formula; case; method; remark; result
In2O3 in the amorphous phase; "In atom (bonded to 6 O; 3.88 Å from the defect) at an O vacancy holding one H (charge +1; as H on metal; the missing O was bonded to 4 In; nearest metals In at 2.0 Å, In at 2.1 Å, In at 2.2 Å, In at 2.9 Å and In at 3.5 Å)"; LAK on r2SCAN geometries; "such values missed their lab check, which had only other elements; a learned potential made the glass"; ¹¹⁵In quadrupolar coupling constant C_Q -184 MHz
amorphous In-Ga-Zn oxide (In:Ga:Zn = 3:1:2); "In atom (with a share of the trapped electrons; neighbours O at 2.08, 2.12, 2.19, 2.20 and 2.34 Å; nearest metal Ga at 3.07 Å; 2.19 Å from the defect) at an O vacancy with one H 4.4 Å away (charge -1; as H on metal; the missing O was bonded to 3 In; the metals nearest to the vacant site are In at 1.5 Å, In at 2.2 Å, Ga at 2.5 Å, In at 2.7 Å and In at 3.5 Å)"; LAK on r2SCAN geometries; "such values missed their lab check, which had only other elements; a learned potential made the glass; it may ionize in a larger cell; metals trap two of the electrons, and in HSE06 such forms are almost never as stable as charge +1; includes a lasting rearrangement of the glass"; "¹¹⁵In quadrupolar coupling constant C_Q -275 MHz; quadrupolar asymmetry parameter ηQ 0.40"
In-Ga-O in the amorphous phase (In:Ga at. ratio 1:2); "In atom (bonded to 5 O; to 6 O without the defect; 2.34 Å from the defect) at an O vacancy (charge 0; the missing O was bonded to 2 In and 1 Ga; nearest metals Ga at 1.5 Å, In at 1.8 Å, In at 2.3 Å, Ga at 3.4 Å and Ga at 3.4 Å)"; LAK on r2SCAN geometries; "such values missed their lab check, which had only other elements; a learned potential made the glass"; ¹¹⁵In quadrupolar coupling constant C_Q 344 MHz
amorphous InGaZnO_x (In/Ga/Zn molar ratio 4/1/1); "In atom (bonded to 6 O; 2.47 Å from the defect) at an O vacancy (charge +2; the missing O was bonded to 4 In; nearest metals In at 2.0 Å, In at 2.3 Å, In at 2.5 Å, In at 2.6 Å and In at 3.1 Å)"; DFT-r2SCAN; "such values missed their lab check, which had only other elements; a learned potential made the glass; includes a lasting rearrangement of the glass"; "¹¹⁵In quadrupolar coupling constant C_Q 300 MHz; quadrupolar asymmetry parameter ηQ 0.47"
amorphous InGaZnO_x (In/Ga/Zn molar ratio 2/3/1); In atom (bonded to 5 O at 2.06 to 2.18 Å), defect-free, melt-quenched sample 7; DFT-r2SCAN; "such values missed their lab check, which had only other elements; a learned potential made the glass"; "¹¹⁵In quadrupolar coupling constant C_Q 109 MHz; quadrupolar asymmetry parameter ηQ 0.78"
In-Zn-O in the amorphous phase (In:Zn at. ratio 1:1); "In atom (with a share of the trapped electrons; neighbours O at 2.10, 2.16, 2.24 and 2.61 Å; H at 2.42 Å; nearest metal Zn at 2.63 Å; 1.6 Å from the defect) at an O vacancy with one H 2.0 Å away (charge -1; as H on metal; the missing O was bonded to 1 In and 3 Zn; the metals nearest to the vacant site are In at 1.6 Å, Zn at 1.9 Å, Zn at 2.1 Å, Zn at 2.6 Å and Zn at 3.3 Å)"; HSE06 on r2SCAN geometries; "such values missed their lab check, which had only other elements; a learned potential made the glass; it may ionize in a larger cell; metals trap two of the electrons, and in HSE06 such forms are almost never as stable as charge +1"; "¹¹⁵In quadrupolar coupling constant C_Q -352 MHz; quadrupolar asymmetry parameter ηQ 0.58"
amorphous In-Zn oxide (In:Zn = 2:1); In atom (bonded to 5 O at 2.05 to 2.25 Å), defect-free, quenched sample 6; HSE06 on r2SCAN geometries; "such values missed their lab check, which had only other elements; a learned potential made the glass"; ¹¹⁵In quadrupolar coupling constant C_Q -210 MHz
amorphous InGaZnO_x (In/Ga/Zn molar ratio 3/2/1); "In atom (bonded to 6 O; 3.73 Å from the defect) at interstitial H (charge -1; as H on metal; nearest metals Ga at 1.6 Å, Ga at 2.9 Å, In at 3.0 Å, Zn at 3.5 Å and Ga at 3.5 Å)"; HSE06 on r2SCAN geometries; "such values missed their lab check, which had only other elements; a learned potential made the glass; usually not the lowest form at this charge; the sign means little, as η is near 1"; ¹¹⁵In quadrupolar coupling constant C_Q 169 MHz
amorphous In-Ga-Zn oxide (In:Ga:Zn = 3:1:1); "In atom (bonded to 5 O; 3.82 Å from the defect) at an O vacancy (charge +2; the missing O was bonded to 2 In and 2 Zn; nearest metals Zn at 2.1 Å, In at 2.2 Å, In at 2.4 Å, Zn at 3.1 Å and In at 3.8 Å)"; LAK on r2SCAN geometries; "such values missed their lab check, which had only other elements; a learned potential made the glass"; ¹¹⁵In quadrupolar coupling constant C_Q 252 MHz
amorphous InGaZnO_x (In/Ga/Zn molar ratio 10/1/1); "In atom (with a share of the trapped electrons; neighbours O at 2.19, 2.23, 2.27 and 2.29 Å; nearest metal In at 3.10 Å; 3.23 Å from the defect) at interstitial H (charge -1; as a hydroxyl; nearest metals In at 2.7 Å, In at 2.8 Å, Zn at 2.9 Å, In at 3.2 Å and In at 3.3 Å)"; HSE06 on r2SCAN geometries; "such values missed their lab check, which had only other elements; a learned potential made the glass; it may ionize in a larger cell; metals trap two of the electrons, and in HSE06 such forms are almost never as stable as charge +1"; "¹¹⁵In quadrupolar coupling constant C_Q 281 MHz; quadrupolar asymmetry parameter ηQ 0.63"
amorphous In-Ga-Zn oxide (In:Ga:Zn = 2:1:1); In atom (bonded to 6 O at 2.14 to 2.41 Å), defect-free, quenched sample 8; HSE06 on r2SCAN geometries; "such values missed their lab check, which had only other elements; a learned potential made the glass"; ¹¹⁵In quadrupolar coupling constant C_Q 230 MHz
amorphous In-Ga oxide (In:Ga = 3:1); "In atom (bonded to 5 O; to 6 O without the defect; 2.82 Å from the defect) at an O vacancy (charge +2; the missing O was bonded to 3 In and 1 Ga; nearest metals Ga at 2.0 Å, In at 2.3 Å, In at 2.7 Å, In at 2.8 Å and In at 3.1 Å)"; HSE06 on r2SCAN geometries; "such values missed their lab check, which had only other elements; a learned potential made the glass"; ¹¹⁵In quadrupolar coupling constant C_Q -352 MHz
In-Ga-O in the amorphous phase (In:Ga at. ratio 1:1); In atom (bonded to 5 O at 2.07 to 2.18 Å), defect-free, melt-quenched sample 8; HSE06 on r2SCAN geometries; "such values missed their lab check, which had only other elements; a learned potential made the glass"; ¹¹⁵In quadrupolar coupling constant C_Q 143 MHz
amorphous InGaZnO4 (cooled at 270 K/ps); "In atom (bonded to 5 O; to 6 O without the defect; 2.54 Å from the defect) at an O vacancy with one H 4.0 Å away (charge -1; as H on metal; the missing O was bonded to 2 In and 1 Ga; the metals nearest to the vacant site are Zn at 1.7 Å, In at 2.0 Å, In at 2.5 Å, Zn at 3.0 Å and Ga at 3.5 Å)"; HSE06 on r2SCAN geometries; "such values missed their lab check, which had only other elements; a learned potential made the glass; it may ionize in a larger cell; metals trap two of the electrons, and in HSE06 such forms are almost never as stable as charge +1"; ¹¹⁵In quadrupolar coupling constant C_Q 222 MHz
amorphous In-Ga oxide (In:Ga = 2:1); "In atom (bonded to 6 O; to 5 O without the defect; 2.76 Å from the defect) at interstitial H (charge -1; as a hydroxyl; nearest metals In at 2.6 Å, In at 2.8 Å, In at 2.8 Å, In at 2.8 Å and Ga at 2.8 Å)"; HSE06 on r2SCAN geometries; "such values missed their lab check, which had only other elements; a learned potential made the glass; metals trap two of the electrons, and in HSE06 such forms are almost never as stable as charge +1; includes a lasting rearrangement of the glass"; ¹¹⁵In quadrupolar coupling constant C_Q 124 MHz
amorphous InGaZnO_x (In/Ga/Zn molar ratio 2/1/3); "In atom (bonded to 4 O; to 5 O without the defect; 3.06 Å from the defect) at an O vacancy holding two H (charge +2; as one H on metal and a hydroxyl; the missing O was bonded to 4 In; nearest metals In at 2.2 Å, In at 2.2 Å, In at 2.5 Å, Zn at 3.0 Å and In at 3.1 Å)"; DFT-r2SCAN; "such values missed their lab check, which had only other elements; a learned potential made the glass; includes a lasting rearrangement of the glass"; "¹¹⁵In quadrupolar coupling constant C_Q 345 MHz; quadrupolar asymmetry parameter ηQ 0.86"
In-Zn-O in the amorphous phase (In:Zn at. ratio 5:1); "In atom (bonded to 5 O and 1 H; to 5 O without the defect; 1.99 Å from the defect) at interstitial H (charge -1; as H on metal; nearest metals In at 1.9 Å, In at 2.0 Å, Zn at 2.7 Å, In at 3.2 Å and In at 3.4 Å)"; LAK on r2SCAN geometries; "such values missed their lab check, which had only other elements; a learned potential made the glass; usually not the lowest form at this charge"; ¹¹⁵In quadrupolar coupling constant C_Q 181 MHz
In-Zn-O in the amorphous phase (In:Zn at. ratio 1:5); "In atom (bonded to 5 O; 3.59 Å from the defect) at an O vacancy (charge 0; the missing O was bonded to 4 Zn; nearest metals Zn at 1.6 Å, Zn at 1.7 Å, Zn at 1.8 Å, Zn at 2.0 Å and Zn at 3.4 Å)"; LAK on r2SCAN geometries; "such values missed their lab check, which had only other elements; a learned potential made the glass"; ¹¹⁵In quadrupolar coupling constant C_Q -152 MHz
amorphous In-Ga-Zn oxide (In:Ga:Zn = 1:2:1); "In atom (neighbours O at 2.09, 2.17, 2.18, 2.19 and 2.25 Å; nearest metal Ga at 3.06 Å; 3.38 Å from the defect) at interstitial H (charge +1; as a hydroxyl; nearest metals Ga at 2.4 Å, Ga at 2.5 Å, In at 2.6 Å, Ga at 2.7 Å and In at 3.0 Å)"; HSE06 on r2SCAN geometries; "such values missed their lab check, which had only other elements; a learned potential made the glass; the sign means little, as η is near 1"; "¹¹⁵In quadrupolar coupling constant C_Q -249 MHz; quadrupolar asymmetry parameter ηQ 0.98"
In-Zn-O in the amorphous phase (In:Zn at. ratio 1:3); In atom (bonded to 5 O at 2.05 to 2.24 Å), defect-free, melt-quenched sample 6; DFT-r2SCAN; "such values missed their lab check, which had only other elements; a learned potential made the glass; the sign means little, as η is near 1"; "¹¹⁵In quadrupolar coupling constant C_Q 119 MHz; quadrupolar asymmetry parameter ηQ 0.92"
amorphous InGaZnO_x (In/Ga/Zn molar ratio 2/1/2); "In atom (bonded to 6 O; 3.70 Å from the defect) at an O vacancy with one H 2.9 Å away (charge -1; as H on metal; the missing O was bonded to 2 Ga and 1 Zn; the metals nearest to the vacant site are In at 2.1 Å, In at 2.1 Å, Zn at 2.2 Å, Zn at 3.3 Å and Ga at 3.4 Å)"; DFT-r2SCAN; "such values missed their lab check, which had only other elements; a learned potential made the glass; it may ionize in a larger cell; metals trap two of the electrons, and in HSE06 such forms are almost never as stable as charge +1; includes a lasting rearrangement of the glass"; "¹¹⁵In quadrupolar coupling constant C_Q -188 MHz; quadrupolar asymmetry parameter ηQ 0.47"
amorphous InGaZnO_x (In/Ga/Zn molar ratio 5/1/6); "In atom (bonded to 5 O; 3.17 Å from the defect) at an O vacancy holding two H (charge +2; as one H on metal and a hydroxyl; the missing O was bonded to 1 In and 2 Zn; nearest metals Zn at 1.9 Å, Zn at 2.0 Å, In at 2.2 Å, Zn at 2.7 Å and Zn at 3.1 Å)"; LAK on r2SCAN geometries; "such values missed their lab check, which had only other elements; a learned potential made the glass; the sign means little, as η is near 1"; ¹¹⁵In quadrupolar coupling constant C_Q 248 MHz
amorphous InGaZnO_x (In/Ga/Zn molar ratio 5/1/3); "In atom (bonded to 5 O; 3.86 Å from the defect) at interstitial H (charge -1; as H on metal; nearest metals Zn at 1.7 Å, In at 1.9 Å, Zn at 2.5 Å, Ga at 2.9 Å and In at 3.2 Å)"; LAK on r2SCAN geometries; "such values missed their lab check, which had only other elements; a learned potential made the glass; usually not the lowest form at this charge"; ¹¹⁵In quadrupolar coupling constant C_Q -272 MHz
amorphous In-Ga-Zn oxide (In:Ga:Zn = 1:1:2); "In atom (with a share of the trapped electrons; neighbours O at 2.14, 2.20, 2.31 and 2.34 Å; nearest metal Zn at 2.75 Å; 1.69 Å from the defect) at an O vacancy with one H 4.3 Å away (charge -1; as H on metal; the missing O was bonded to 2 In and 2 Zn; the metals nearest to the vacant site are In at 1.7 Å, Zn at 1.9 Å, Zn at 2.0 Å, Zn at 2.6 Å and Zn at 3.3 Å)"; DFT-r2SCAN; "such values missed their lab check, which had only other elements; a learned potential made the glass; it may ionize in a larger cell; metals trap two of the electrons, and in HSE06 such forms are almost never as stable as charge +1; includes a lasting rearrangement of the glass; the sign means little, as η is near 1"; "¹¹⁵In quadrupolar coupling constant C_Q 149 MHz; quadrupolar asymmetry parameter ηQ 0.99"